First-principles data

compound, symmetry, case, method, a [angstrom], b-axis lattice constant [angstrom], c-axis length [angstrom], density [g/cm³], avg. NN distance rNN [angstrom], distance from lithium to the closest atom in its first coordination shell [angstrom], measured
lithium manganese oxide (LiMnO₂), "P1̄, #2", under biaxial strain of -4.5% in the (001) plane, DFT-PBE, 2.673, 2.964, 5.167, 4.417, 1.936, 2.050, "unstrained LiMnO2 (orthorhombic, Pmmn): density = 4.2 g/cm³"